Calculated properties

According to PET-MAD-S 1.6 (machine-learned potential), ordered LaPd3Sn0.5Ge0.5 in C2/m has an isotropic aggregate VS of 1.750 km/s and a Debye temperature derived from elastic moduli of 213.0 K.
At the LDA (VWN) level, NdCuSi in P63/mmc shows a magnetic moment per atom of 1.06 μ_B/atom.
According to PBEsol+DMFT, the (100) LaFeIrSi2 surface in I-4m2 (6.1 Å slab) has a calculated energy gap of 0.00 eV.
At the GGA-PBEsol level, a film with its surfaces parallel to the (11-20) planes of BaAg2Al (ca. 11 Å thick, in the ordered crystal's own setting, outermost Ag sites occupied by Li) shows an E_vac − EF of 3.06 eV.
According to PET-OMat-S (machine-learned potential), Tl2VCl3F3 in Fmm2 has a mean atomic volume of 24.7 A^3/atom.
At the r²SCAN level, Cl replacing O (Cl_O) (site 3 of 4) in Ag2CuAsO4 in P1 (1 of 16 replaced) shows a calculated energy of the lowest unoccupied state relative to the highest occupied state of 0.051 eV.
According to vdW-DF3-opt2, ordered Ba0.75Ca0.25 in P-6m2 has a density of states within about 0.2 eV of the Fermi energy of 1.605 states/eV per atom and a Fermi velocity averaged over the Fermi surface of 1.828 10⁵ m/s.
At the HSE06 level, Cl replacing As (Cl_As) in chalcopyrite CdSiAs2 (1 of 16 replaced) shows a substitution energy of 0.71 eV.
According to HSE06, a film with its surfaces parallel to the (100) planes of Zr2ZnAl (approximately 11 Å in thickness, {110}-oriented in the parent tetragonal frame, indium in place of the outermost aluminum) has a density of states within about 0.2 eV of the Fermi energy of 0.664 states/eV per atom.
At the r²SCAN level, the (100) KAg2SbSe4 surface in I-42m (10.5 Å slab) (remark: doubtful: the cells may differ in a second way, such as a distortion that only some of them made, so their differences needn't come from the stated change) shows a surface formation energy of 0.15 J/m^2.
At the HSE06 level, Na2PtS2 in Immm shows a calculated energy gap of 1.80 eV.
According to BLYP, RbAgC2 in P4/mmm (remark: doubtful: it includes the strain energy of another functional's geometry) has a formation energy of 0.01 eV/atom.
At the PET-MAD-S 1.6 (machine-learned potential) level, a neutral Sb interstitial (Sb_i) in InGa5Sb6 in R3 (24-atom supercell, elemental reference states) shows an E_f of 2.89 eV.
At the r2SCAN+rVV10 level, HfBr2I2 in P2/c shows a calculated largest gap near EF of 2.666 eV and a calculated energy of the lowest unoccupied state relative to the highest occupied state of 2.666 eV.
At the HSE12s level, a 2D slab of KSnFBr2 in P21/m (2 layers thick) shows a calculated minimum direct energy gap of 3.941 eV.
According to r²SCAN, a neutral Ga monovacancy (V_Ga) in Ir2Ga in P2/m (24-atom supercell) has a density of states within about 0.4 eV of the Fermi energy of 0.676 states/eV per atom.